Calculated properties

BaLu2O4 (No. 62) | r²SCAN | r2SCAN high-frequency relative permittivity: 4.11
Ta3SBr7 (No. 8) | r²SCAN | r2SCAN high-frequency relative permittivity: 5.96
Th2NbVN6 (No. 146) | r²SCAN | r2SCAN high-frequency relative permittivity: 12.71
BeCO3 (No. 28) | r²SCAN | r2SCAN high-frequency relative permittivity: 2.39
Pb2MgTeO6 (No. 12) | r²SCAN | r2SCAN high-frequency relative permittivity: 5.06
SrBi2S4 (Pnma) | r²SCAN | r2SCAN high-frequency relative permittivity: 9.22
K3AsS4 (No. 217) | r²SCAN | r2SCAN high-frequency relative permittivity: 3.58
YCl3 (No. 148) | r²SCAN | r2SCAN high-frequency relative permittivity: 2.77
Na2BiO3 (No. 5) | r²SCAN | r2SCAN high-frequency relative permittivity: 4.20
Cs2NaP7 (No. 1) | r²SCAN | r2SCAN high-frequency relative permittivity: 3.81
BeGeN2 (No. 33) | r²SCAN | r2SCAN high-frequency relative permittivity: 4.92
CaTiO3 (R-3) | r²SCAN | r2SCAN high-frequency relative permittivity: 4.34 [experiment: CaTiO3 (Pnma): electronic permittivity 6 (from n squared)]